Computed values

[optB88-vdW//rev-vdW-DF2] SiH3 adsorbed on Co/Si-terminated CoSi(100) precovered with 13.7 Si per nm², 1.17 nm² cell (remark: the same calculation in rev-vdW-DF2 missed its lab check on clean surfaces): formation energy ΔE_f with respect to gaseous SiH4 and H2 = -0.82 eV, change in E_ads with respect to the pristine surface (positive = less strongly bound) = 0.20 eV
[HISS] C_Si near the nitrided SiO2/4H-SiC(11-20) interface, 3.7 Å into the 4H-SiC from interface 1, at a site bonded to 4 C, Fermi level at the VBM of 4H-SiC, against graphite and Si (remark: one site in one model; not checked against measurements): E_f (q = +1) = 4.03 eV, E_f (q = 0) = 4.50 eV, E_f (q = -1) = 7.94 eV, E_f (q = -2) = 11.83 eV
[r2SCAN] interstitial In near the interface of a-SiO2 on a-InGaZnO4 (interface model 2), 3.7 Å into the amorphous SiO2 from interface 2, bonded to 4 O at charge +3, bonded to 1 O at charge +1, Fermi level at the VBM of amorphous InGaZnO4, against tetragonal In (remark: one site in one model; includes a wider rearrangement of the stack; not converged with the cell's size; an unsure charge correction; not checked against measurements): E_f (q = +3) = -5.82 eV
[r2SCAN+rVV10//rev-vdW-DF2] COOH on the (110) surface of molybdenum precovered with 2.9 (CH3)3CN species per nm², 1.75 nm² cell (remark: the same calculation in rev-vdW-DF2 missed its lab check on clean surfaces): E_form (ref. H2O(g), CH4(g), H2(g)) = 0.79 eV